InGa2BP4 in Amm2 / GGA-PBEsol / B$_0$ 86 GPa
La$_3$Ni$_4$InGa in #8 / PET-OMat-S (machine-learned potential) / B$_0$ 74 GPa
WCo4Rh4 in Cm / MACE-MPA-0 (machine-learned potential) / B$_0$ 238 GPa
K$_6$AsBi in #187 / GGA-PBEsol / B$_0$ 13 GPa
Ti$_2$NbC in #12 / PET-OMat-S (machine-learned potential) / B$_0$ 140 GPa
Li$_4$Sr$_4$Bi$_3$Sb in #107 / HSE / B$_0$ 33 GPa
ZrTaRu in #107 / MACE-MPA-0 (machine-learned potential) / B$_0$ 190 GPa
Ti$_3$Ta$_2$C$_4$ in #12 / SevenNet-l3i5 (machine-learned potential) / B$_0$ 216 GPa
Pt2Ni5 in I4/mmm / MEAM (force field) / B$_0$ 207 GPa
Zr3Ru3Ge2Si in P-62m / MACE-MPA-0 (machine-learned potential) / B$_0$ 205 GPa
TaTiPtAl$_3$ in #186 / EAM (force field) (remark: doubtful: it relaxed to a cell whose proportions differ from the given one's by over 8%) / B$_0$ 117 GPa
CaNi$_2$Ga$_2$ in #129 / GGA-PBEsol / B$_0$ 98 GPa
Co$_2$NiAl$_5$ in #166 / MACE-MPA-0 (machine-learned potential) / B$_0$ 125 GPa
NbCoSi in #129 / MACE-MPA-0 (machine-learned potential) / B$_0$ 198 GPa
Ta$_6$VFe in #139 / PET-OMat-S (machine-learned potential) / B$_0$ 194 GPa
ordered Mg$_{1.5}$Zn$_{0.5}$VO$_4$ in #166 / MACE-MPA-0 (machine-learned potential) / B$_0$ 155 GPa